We ran GFN1-xTB (tight binding) on tetragonal SnPb₄Se₅ (I4/mmm) (-0.8% [001] uniaxial strain) and found that its strain energy E_s is 1.476 meV per atom and its uniaxial stress (tension positive) is -2.387 GPa.
We ran LDA (VWN) on trigonal ordered Hf₂.₅Zr₀.₅CN₂ (P-3m1) and found that its near-Fermi-level density of states (DOS, window half-width ≈ 0.4 eV) is 0.265 states/eV per atom.
When 4H-zinc sulfide is calculated with PET-MAD-S 1.6 (machine-learned potential), the formation enthalpy is -1.02 eV per atom. As measured, ZnS (phase not stated) has a formation enthalpy of -205.98 kJ/mol (298.15 K).
We ran GGA-PBEsol on tetragonal Bi₂Ba₄O (I4/mmm) and found that its C33 is 60.12 GPa and its C44 is 15.69 GPa.